First-principles data

Crystal, Symmetry, System, Functional, Shortest Ru–Ru distance [angstrom], Closest Ru···Al contact [angstrom], Shortest Al–Al distance [angstrom]
Ru2Al3, I4/mmm, "randomly placed Ru atoms on Al sites, 6.0 per 100 lattice sites, or 10% of the Al sites", GGA-PBEsol, 2.45, 2.46, 2.63